Compound	Space group	System	Theory	Remark	Result
PbSrTe₂	R-3m, rhombohedral	(11-20) surface, t_film = 7.1 Å	PBEsol	-	EA 3.51 eV
In2AsBi	P4mm	sheet, 2 layers	PBEsol+D3	-	average DOS within approximately ±0.2 eV of the Fermi level 0.200 states/eV per atom
WNbTe₄	P-6m2, hexagonal	-	rev-vdW-DF2	-	unit cell dimension a 3.600 Å; unit-cell parameter c 13.90 Å
lanthanum copper oxyselenide	P4/nmm, tetragonal	point defect Cu_Se⁰, 32-atom supercell, referenced to the pure elements	PBEsol	-	energy of formation 3.55 eV
SnGe₂O₆	C2, monoclinic	-	rigid-ion Morse (force field)	-	V/N 22.8 Å³ per atom
TiMoN2	P-6m2	(11-20) surface, 4.3 Å film	PBE	-	mean nearest-neighbour (NN) spacing 2.040 Å; extent of the slab's atomic coordinates along the surface normal 2.701 Å; minimum distance between any two atoms 1.995 Å
ThBi2	P4/nmm	-	r2SCAN+SOC	doubtful	average DOS within approximately ±0.2 eV of the Fermi level 0.401 states/eV per atom
yttrium nickel borocarbide	I4/mmm, tetragonal	(1 0 0) surface, t_film = 3.5 Å	PBE	-	work function 4.30 eV